When HfTi7Si8 (Pm, no. 6) is calculated with PBEsol, the smallest first-neighbour distance of titanium is 2.532 angstrom and the longest center-to-vertex distance in the Ti coordination polyhedron is 2.787 angstrom. We ran LDA on TiW3 (P2/m) and found that its smallest first-neighbour distance of titanium is 2.689 angstrom and its longest center-to-vertex distance in the Ti coordination polyhedron is 2.727 angstrom. We ran PBE on Ti2IrPtSi4 (Pm, no. 6) and found that its smallest first-neighbour distance of titanium is 2.384 angstrom and its longest center-to-vertex distance in the Ti coordination polyhedron is 2.804 angstrom. When TiSi3O8 (C2/m, no. 12) is calculated with PBE, the smallest first-neighbour distance of titanium is 1.921 angstrom and the longest center-to-vertex distance in the Ti coordination polyhedron is 1.984 angstrom. When ZrTi3O8 (Cm, no. 8) is calculated with PBEsol, the smallest first-neighbour distance of titanium is 1.887 angstrom and the longest center-to-vertex distance in the Ti coordination polyhedron is 2.067 angstrom. When Ti4CN3 (C2/m) is calculated with PBEsol, the smallest first-neighbour distance of titanium is 2.099 angstrom and the longest center-to-vertex distance in the Ti coordination polyhedron is 2.128 angstrom. We ran PBEsol on CaPbZrTiO6 (Pm) and found that its smallest first-neighbour distance of titanium is 1.760 angstrom and its longest center-to-vertex distance in the Ti coordination polyhedron is 2.001 angstrom. We ran PBE on ZrTiSi2 (P21/m, no. 11) and found that its smallest first-neighbour distance of titanium is 2.612 angstrom and its longest center-to-vertex distance in the Ti coordination polyhedron is 2.862 angstrom. When TiW4 (C2/m, no. 12) is calculated with PBE, the smallest first-neighbour distance of titanium is 2.741 angstrom and the longest center-to-vertex distance in the Ti coordination polyhedron is 2.775 angstrom. When LiTiV2O6 (Cm, no. 8) is calculated with PBEsol, the smallest first-neighbour distance of titanium is 1.878 angstrom and the longest center-to-vertex distance in the Ti coordination polyhedron is 2.046 angstrom. When HfZrTi2O8 (Pm, no. 6) is calculated with PBEsol, the smallest first-neighbour distance of titanium is 1.780 angstrom and the longest center-to-vertex distance in the Ti coordination polyhedron is 1.976 angstrom. We ran LDA on TiMo (C2/m) and found that its smallest first-neighbour distance of titanium is 2.621 angstrom and its longest center-to-vertex distance in the Ti coordination polyhedron is 3.310 angstrom.